First-principles data

formula	space group	method	remark	result
Al1 Fe6 Si1	P4/mmm	r2SCAN meta-GGA	-	electrons per atom (filled shells, Fe 3d) 6.8; band centre from the Fermi level (filled shells, Fe 3d) -2.62 eV; electrons per atom (filled shells, Al 3p) 2.7; band centre from the Fermi level (filled shells, Al 3p) -3.79 eV; electrons per atom (filled shells, Si 3p) 3.3; band centre from the Fermi level (filled shells, Si 3p) -4.61 eV
pseudo-hollandite TlCr5Se8	-	r2SCAN meta-GGA	-	elastic constant (C11) 90.6 GPa; elastic constant (C12) 29.9 GPa; elastic constant (C13) 34.1 GPa; elastic constant (C22) 122 GPa; elastic constant (C23) 33.3 GPa; elastic constant (C33) 86.6 GPa
Rh2 Ru1	I4/mmm	HSE06 hybrid DFT	-	calculated band gap 0.0 eV
Ni1 Si1 Ta2	Amm2	r2SCAN meta-GGA	-	interband ε2 (0.5 eV) 63; interband ε2 (0.75 eV) 46; interband ε2 (1 eV) 31; interband ε2 (1.25 eV) 27; interband ε2 (1.5 eV) 23; interband ε2 (2 eV) 19
Sb2 Tl7	Im-3m	r²SCAN+rVV10	metallic, and in good metals electrons carry most of the heat	bulk over shear modulus 3.35; longitudinal sound speed 2.08 km/s; transverse sound speed 0.96 km/s; mean sound speed 1.08 km/s; Debye temperature 104 K; minimum lattice thermal conductivity 0.23 W/(m K)
Mg1 Ni1 Zn4	Pmma	r2SCAN meta-GGA	-	mean Bader charge (Mg) 1.56 e; mean Bader charge (Ni) -0.54 e; mean Bader charge (Zn) -0.25 e
SrPt2In4	Pnma	r2SCAN meta-GGA	-	states at Fermi level with spin-orbit coupling 0.40 per eV per atom
B5 Cu1 Ni12	Immm	r2SCAN meta-GGA	-	colour CIELAB (L*) 83; colour CIELAB (a*) 0.00; colour CIELAB (b*) 4; colour CIELAB (C*) 4
KBSe2	R-3c	r²SCAN+rVV10	-	calculated band gap 2.5 eV
Ca6 Mg1 Sr2	C2/m	r2SCAN meta-GGA	-	mean Bader charge (Sr) 0.93 e; mean Bader charge (Ca) 0.02 e; mean Bader charge (Mg) -1.96 e
BaSc2Bi2O	P4/mmm	r²SCAN+rVV10	-	absorption of a small sphere in water (400 to 700 nm) 11 μm²/μm³; absorption of a small sphere in water (700 to 1350 nm) 5.6 μm²/μm³
Ca2 Ga1 In3 Ir2	Cm	r2SCAN meta-GGA	metallic, and in good metals electrons carry most of the heat	bulk over shear modulus 2.84; longitudinal sound speed 3.57 km/s; transverse sound speed 1.74 km/s; mean sound speed 1.96 km/s; Debye temperature 210 K; minimum lattice thermal conductivity 0.51 W/(m K)
Ag1 Au2 Cl9 K3	P-3m1	r²SCAN+rVV10	-	wavelength (dip in reflectance) 440 nm; reflectance (dip in reflectance) 2 %
CoRe2O8	P-3m1	r²SCAN+U+rVV10	-	Curie Weiss temperature 15 K
V6MoFe	Cmmm	r2SCAN meta-GGA	-	absorption of a small sphere in water (400 to 700 nm) 11 μm²/μm³; absorption of a small sphere in water (700 to 1350 nm) 3.7 μm²/μm³
V2SeS3	Pm	r²SCAN+rVV10	-	plasma frequency 1.16 eV; rms Fermi velocity 2.12 ×10⁵ m/s; resistivity times mean free path 101 ×10⁻¹⁶ Ω m²; lowest plasma frequency 0.48 eV; highest plasma frequency 1.56 eV; resistivity times mean free path along best axis 70.1 ×10⁻¹⁶ Ω m²